Calculated properties

LaZrSb (P4/nmm) / r2SCAN+rVV10 / number of electrons in occupied 5s states per Sb atom 1.4 / EF-referenced center of mass of the occupied Sb 5s partial DOS -9.74 eV / number of electrons in occupied 5p states per Sb atom 3.6 / EF-referenced center of mass of the occupied Sb 5p partial DOS -3.10 eV